* PdAuSb2(10-10) surface in No. 164, 14.7 Å film: GGA-PBEsol surface energy σ 0.68 J m⁻²
* Ga4SiO8(001) surface in No. 12, 15.1 Å film: GGA-PBEsol electron affinity 5.52 eV